Simulation summary

[r2SCAN+D3(BJ)] HfSnS4 (C2/m, monoclinic): hole conductivity effective mass (directional harmonic mean) = 0.789 mₑ
[RS-DDH] KNiO6I (P312), +1.2% uniaxial strain along [0001]: strong-absorption onset (α = 10 μm⁻¹) = 3.734 eV, R(589 nm) = 12.87 %, index of refraction at 589 nm = 2.119, k at 589 nm = 0.000, index of refraction at 193 nm = 1.782, k at 193 nm = 0.885
[HSEsol] V2MoGe2 (P4/mbm, tetragonal), +2% biaxial strain in the (110) plane, other dimensions held: calculated energy gap = 0.00 eV
[optPBE-vdW] Mo4Cu3Ni3 (P3m1, trigonal) (remark: doubtful: it includes the strain energy of another functional's geometry): enthalpy of formation = 0.22 eV atom⁻¹